Simulation summary

crystal; space group; method; remark; result
zirconium(IV) telluride (ZrTe2); R-3m, rhombohedral; r2SCAN+rVV10; -; "abs. cross section per particle volume (small sphere in water, 400–700 nm) 18 μm²/μm³; abs. cross section per particle volume (small sphere in water, 700–1350 nm) 3.8 μm²/μm³"
Sc4CaO6; Cmcm, orthorhombic; r2SCAN meta-GGA; -; "plasma frequency ω_p 2.92 eV; RMS Fermi velocity 3.42 ×10⁵ m/s; figure of merit ρ_0λ 21.4 ×10⁻¹⁶ Ω m²; smallest intraband plasma frequency 0.89 eV; largest principal plasma frequency 3.77 eV; product of resistivity and electron mean free path along the most favourable axis 13.7 ×10⁻¹⁶ Ω m²"
CuPrS2; P21/c, monoclinic; r2SCAN meta-GGA; 4f levels left out; theoretical band gap 1.36 eV
InZn3Sc4; R-3m, rhombohedral; r2SCAN meta-GGA; -; theoretical band gap 0.00 eV
Na2KPS4; I-42m, tetragonal; r2SCAN+rVV10; -; "energy above the hull (EAH) 14 meV atom⁻¹; atomization energy per atom 3.47 eV atom⁻¹; crystal density 2.08 g/cm^3"
NbMgLa2O6; P21/c, monoclinic; r2SCAN meta-GGA; -; "electron DOS effective mass 4.2 m_0; effective density of states in the conduction band at room temperature 2.2e+20 cm^-3; E(next same-spin CB) − E(lowest CB) 0.00 eV; ΔE from CBM to opposite-spin CBM 0.23 eV; valence-band hole effective mass 5.1 m_0; valence band DOS mass 5.4 m_0"
NiK2IO6; C2/m, monoclinic; r2SCAN meta-GGA; -; "electron DOS effective mass 9.2 m_0; effective density of states in the conduction band at room temperature 7e+20 cm^-3; E(next same-spin CB) − E(lowest CB) 0.81 eV; valence band DOS mass 22 m_0; effective density of states at the valence band edge at room temperature 2.7e+21 cm^-3; VB1–VB2 splitting in the spin channel of the VBM 0.42 eV"
mercury(I) tungstate (Hg2WO4); C2/c, monoclinic; r2SCAN meta-GGA; -; "elastic constant C44 16.5 GPa; elastic constant C55 52.3 GPa; elastic constant C66 5.1 GPa; elastic constant C15 28.9 GPa; elastic constant C25 12.4 GPa; elastic constant C35 44.6 GPa"
MnRh5Pt2; I4/mmm; r2SCAN meta-GGA; -; ρλ product along the least favorable axis 9.44 ×10⁻¹⁶ Ω m²
Pd3AuSn2; Pmc21; r2SCAN meta-GGA; -; "450 nm reflectance 47 %; 550 nm reflectance 53 %; 633 nm reflectance 59 %; 650 nm reflectance 60 %"
ZnPtY; P-62m, hexagonal; r2SCAN meta-GGA; -; bulk modulus 112 GPa
Ga2ZnIrSr; P4/mmm, tetragonal; r2SCAN meta-GGA; -; "saturation magnetisation μ_0M_s 0.040 T; DOS spin polarization at E_F -14 %"